DFT results

| Formula | Space group | Case | Method | Remark | Result |
|---|---|---|---|---|---|
| Fm-3m Ag(110) on Fm-3m PbF2(110) | - | - | r2SCAN+rVV10 with HSE06 band edges | this method failed a lab check: a barrier's change between two metals on one substrate | E$_c$ − E$_F$ at the interface 1.59 eV; E$_F$ − E$_v$ at the interface 3.83 eV |
| Sr$_4$P$_2$O(101) with a LiTaO$_3$(11-20) overlayer | - | - | r2SCAN+rVV10 with HSE06 band edges | - | valence band offset E$_v$(LiTaO$_3$) − E$_v$(Sr$_4$P$_2$O) -3.70 eV; conduction band offset E$_c$(LiTaO$_3$) − E$_c$(Sr$_4$P$_2$O) -0.357 eV |
| In3GaN4 | Pmn21 | (210) surface | DFT-r2SCAN | - | surface energy per unit area 1.50 J m⁻² |
| Fm-3m YH2(111) on P-3m1 MgCl2(0001) | - | - | r2SCAN+rVV10 | this method failed a lab check: work of separation | work of separation per unit area 0.314 J m⁻² |
| RbYS$_2$(0001) on top of La$_3$TaO$_7$(110) | - | - | r2SCAN+rVV10 | - | work of separation per unit area 1.66 J m⁻²; shortest interfacial contact distance 2.56 Å; interfacial dipole energy -2.96 eV |
| Ir(111)/Y$_2$Si$_2$O$_7$(110) stack | - | - | r2SCAN+rVV10 | - | equilibrium interfacial distance d$_0$ 2.20 Å |
| amorphous SiO2/HfO2 with an oxide layer of 75% Dy and 25% Al | - | - | DFT-r2SCAN | a learned potential made the glass | threshold voltage shift -0.287 V; thickness increment Δt 2.37 Å; per-cation energy referenced to the corresponding crystalline oxide 0.004 eV |
| NaSi$_2$N$_3$ | P3$_1$ | - | DFT-r2SCAN | - | G 123 GPa; Young modulus 306 GPa |
| P63/mmc Ti2GaC(0001) on F-43m BeS(100) | - | - | r2SCAN+rVV10 with HSE06 band edges | this method failed a lab check: a barrier's change between two metals on one substrate | E$_c$ − E$_F$ at the interface 1.42 eV; E$_F$ − E$_v$ at the interface 2.66 eV |
| MgIn$_2$GeN$_4$ | I-42m | - | DFT-HSE06 | - | HSE06 conduction-band complexity factor 1; effective mass m* of electrons along the axis of smallest mass from the HSE06 hybrid functional 0.17 m0; maximum eigenvalue of the electron effective mass tensor at the HSE06 level 0.19 m0; smallest HSE06 direct gap between the first and second conduction bands near the band edge 2.6 eV; assured N$_v$*K* for electrons (HSE06) 1; assured conduction-band density of states effective mass at the HSE06 level 0.17 m0 |
| Ca2IrTaO6 | P21/c | - | DFT-PBEsol | - | density 7.83 g/cm^3; energy relative to competing phases 60 meV per atom |
| ScAl$_3$(111) on top of CdF$_2$(111) | - | - | r2SCAN+rVV10 | this method failed a lab check: work of separation | work of separation per unit area 1.23 J m⁻² |